Computed values

We ran r2SCAN+rVV10 on alpha-lead monoxide and found that its electrons' distance to the next band at their edge is 0.00 eV, its holes' least distance to the next band, among the states near their edge is 1.48 eV, its hole mass in the lightest direction is 1.12 mₑ, its hole mass in the heaviest direction is 3.24 mₑ, its distance from the holes' edge to the other spin's is 0.00 eV and its holes' distance to the next band at their edge is 1.71 eV.